Computed values

O vacancy in amorphous Ga–Zn–O with a cation ratio Ga:Zn of 2:1, 168-atom model no. 6 / HSE (remark: a learned potential made the glass; not checked against measurements; the RPA puts such levels lower in energy; corrected for the glass's own relaxation) / transition level below conduction band (+2/0, between each charge's most stable site): 0.67 eV
low-density a-InGaZnO4 model with ρ = 5.53 g·cm⁻³, O atom (bonded to 2 In and 1 Ga; 3.59 Å from the defect) at an O vacancy holding two H (charge 0; as two H on metals; the missing O was bonded to 1 In, 1 Ga and 1 Zn; nearest metals Zn at 2.6 Å, In at 2.6 Å, Ga at 2.7 Å, Zn at 2.9 Å and Zn at 3.2 Å) / r²SCAN (remark: such values missed their lab check; a learned potential made the glass) / quadrupole coupling C_Q of ¹⁷O: 5.24 MHz / field-gradient asymmetry η: 0.18
V3CAs [Cmcm], r²SCAN geometry, a < c < b setting / PBEsol + Boltzmann transport with a constant mean free path (remark: the same calculation in r2SCAN missed its lab check) / ordinary weak-field Hall coefficient at 295 K (negative if electron-like) (field along a): -0.993 ×10⁻¹⁰ m³/C / ordinary weak-field Hall coefficient at 295 K (negative if electron-like) (field along b): -0.576 ×10⁻¹⁰ m³/C / ordinary weak-field Hall coefficient at 295 K (negative if electron-like) (field along c): -2.96 ×10⁻¹⁰ m³/C / ordinary weak-field Hall coefficient at 295 K (negative if electron-like) (averaged over directions): -1.51 ×10⁻¹⁰ m³/C
Pt(111) (clean surface), reaction [C2H3O2]* + HfCl4 → Cl* + [C2H3O2]HfCl3* at a full inhibitor layer of acetic acid (bound by AcOH → C2H3O2* + ½ H2; 7.2 per nm²), A = 1.67 nm², P = 10 Pa / transition-state theory on optB88-vdW//r²SCAN+rVV10 (remark: not checked against measurements; an inhibitor lifts off the surface, over an unknown barrier; an unconfirmed saddle; includes a rearrangement of the surface; the product can fall back, so it assumes a further step that takes 1 s; with estimated vibrations) / log10 of the net rate per site in s⁻¹, ignoring competing reactions (150 °C): 4.1 / log10 of the net rate per site in s⁻¹, ignoring competing reactions (250 °C): 1.9 / log10 of the net rate per site in s⁻¹, ignoring competing reactions (350 °C): -0.4